Simulation summary

compound  space group  system  functional  remark  result
an isolated pair of neutral K and Rb atoms  -  lowest electronic state found, head-on collision, by centre-of-mass energy  scalar-relativistic PBE0  not checked against measurements  apsis of the collision at 1000 eV 0.545 Å; apsis of the collision at 3000 eV 0.3733 Å
gas-phase dissociation IrCp(CO)(NMe3) → IrCp(NMe3) + CO  -  -  r2SCAN-D4//ωB97X-D3(BJ)  not checked against measurements  0 K bond dissociation energy 3.12 eV
hydroxylated monoclinic HfO2(-111) surface bearing 2.3 terminal OH/nm² and 2.3 bridging OH/nm², after 0.8 OH/nm² were substituted by F  -  periodic surface cell, 1.31 nm² in area  r2SCAN+rVV10  -  vacuum-referenced VBM of the slab's upper half -6.78 eV; local LUMO energy in the slab's upper half (vacuum level as zero) -2.02 eV
near-interface Ga dangling bond with three N back-bonds at Si3N4/GaN(1-100)  -  0.7 Å into the GaN from interface 1, total charge 0, reaction: Ga• + H2 → Ga-H + H  r2SCAN+rVV10  one path at one site in one model; a doubtful saddle; no saddle lies above both ends; not checked against measurements  energy at the top of the minimum-energy path relative to the unreacted neutral dangling bond and isolated H2 1.52 eV
F-terminated Si(100)-(2×1) (one F per dimer atom)  -  C atom (in C5H5N; bonded to H and 2 C; one of 3 alike) of reacted pyridine (inserted into a surface Si-Si bond), adsorbate coverage of 0.85 per nm²  HSE06 ΔSCF on r2SCAN+rVV10 geometries  not checked against measurements; other products may be lower  core-level C 1s binding-energy shift (relative to C bonded to H and 2 C in gaseous pyridine, 1.39 and 1.39 Å from its heavy neighbours) -0.86 eV
gas-phase dissociative electron attachment e⁻ + TMCTS → C4H15O4Si4⁻ (SMILES C[Si]1O[SiH](C)O[SiH](C)O[SiH](C)O1) + H  -  parent molecule: 2,4,6,8-tetramethylcyclotetrasiloxane  PBE0-D3(BJ)//ωB97X-D3(BJ)  not checked against measurements  minimum energy thermochemically required for the reaction at 0 K 2.47 eV
RuAl  Pm-3m  surface step running in the [011] direction on the (100) facet with aluminum termination, unreconstructed, one layer high, from the vicinal (5 -1 1) surface with terraces 10.5 Å wide, third lowest-energy edge termination in PBEsol at midway chemical potentials, whose least coordinated atom is Al with 7 neighbours, with 1 fewer Al atom per period than the crystal and its terraces would have  DFT-PBEsol  such dipoles came out smaller than the few measured ones  step dipole moment per repeat unit (positive when it reduces the work function) -0.895 D
gas-phase reaction SnMe → Sn + Me  -  -  r2SCAN-D4//PBE0-D3(BJ)  spin-orbit coupling is treated only roughly  BDE_298 195.5 kJ/mol